| Crystal | Case | Method | Remark | In 1s binding energy shift without final-state effects, relative to the In average in the defect-free film [eV] | In 1s binding energy shift in the initial-state approximation, relative to the same atom without the defect [eV] |
|---|---|---|---|---|---|
| a-InGaZnO4 | In atom (with a share of the trapped electrons; neighbours O at 2.11, 2.18, 2.49 and 2.52 Å; nearest metal Ga at 2.72 Å; 3.25 Å from the defect) at interstitial H (charge -1; as a hydroxyl; nearest metals Ga at 2.6 Å, Zn at 2.6 Å, Zn at 2.7 Å, In at 3.0 Å and Ga at 3.2 Å) | r²SCAN | not checked against measurements; a learned potential made the glass; it may ionize in a larger cell; metals trap two of the electrons, and in HSE06 such forms are almost never as stable as charge +1; includes a lasting rearrangement of the glass; without the cell's charged background, about 0.2 eV higher per unit of positive charge; with the core hole its sign may differ | -0.06 | -0.34 |